First-principles data

α-cristobalite SiO2(101) surface with a single-silanol density of 4.9 nm⁻², reaction Al-O-H* + Hf(NMe2)4 → Al-O-Hf(NMe2)3* + HNMe2 (next cycle's ligand exchange; following O-H* + AlMe3 → O-AlMe2* + CH4 and then O-AlMe2* + H2O → O-AlMe(OH)* + CH4 and then O-AlMe(OH)* + H2O → O-Al(OH)2* + CH4; the grafted Al is bonded to one O and one OH of the surface), surface supercell of 1.63 nm² | rev-vdW-DF2//r2SCAN+rVV10 (remark: r2SCAN+rVV10 missed its lab check on barriers; a barrierless path may exist; a higher saddle may lie on the way; a lower path may exist; other bonds change too; the starting surface has a lower form) | forward reaction barrier from the adsorbed state 0.62 eV | apparent barrier referenced to separated reactants -1.28 eV | backward barrier from the adsorbed products 0.78 eV